rock salt manganese(II) oxide / RPBE / zone-center transverse-optic mode frequency ω_TO: 159 cm^-1 [expt.: zone-centre TO phonon = 262 cm⁻¹ (rocksalt, 298 K, IR reflectance)]
RbTiO(PO4) [Pna21] / PBE+D3 / formation energy from the elements: -2.65 eV/atom